Formula; System; Method; Remark; ⟨Z*aa⟩ of Ti [e]; Mean titanium dynamical effective charge along the b axis [e]; Site-averaged BEC of Ti along c [e]; ⟨Z*aa⟩ of O [e]; Mean oxygen dynamical effective charge along the b axis [e]; Site-averaged BEC of O along c [e]
rutile TiO2; (100) film strained 25% of the way to the lattice of WO2, space group Pnnm, the ideal rutile cell's axes; PBEsol on r2SCAN+rVV10 geometries; not checked against measurements; 6.07; 6.26; 7.68; -3.03; -3.13; -3.84